First-principles data

[rev-vdW-DF2] Nb2Mo3Se10 in Cm, sheet, 2 layers: calculated E_gap = 0.00 eV
[HSE03] InSb2Te4 in R-3m, sheet, 2 layers: calculated E_gap = 0.00 eV
[HSE] Mg6Ir2Ag in P-3m1, (11-20) surface, 4.5 Å film: calculated E_gap = 0.00 eV
[vdW-DF3-opt1] Zr2GaC in R3m: calculated E_gap = 0.00 eV
[HSEsol] ordered ZrS0.5Se1.5 in Pmn2_1, #31, 2D sheet, number of layers: 2: calculated E_gap = 1.09 eV
[DFT-LDA] Sr5Ca in P-62m: calculated E_gap = 0.00 eV
[DFT-LDA] LiCaSb (001) in Pnma, #62, 8.2 Å thin film: calculated E_gap = 0.89 eV
[HSEsol] BiF2Cl in Cmcm, #63: calculated E_gap = 4.45 eV
[HISS] Cu2SnCl6 in R3, sheet, 1 layer: calculated E_gap = 3.17 eV
[HSE12s] CaTiF6, (001) film, about 8 Å thick, with H for the outermost F: calculated E_gap = 4.87 eV
[HSE] Ba3RuSb2O6 in P-3m1, #164: calculated E_gap = 0.00 eV
[HISS] MnPdS2 (10-10) in R-3m, #166, 5.4 Å thin film: calculated E_gap = 0.00 eV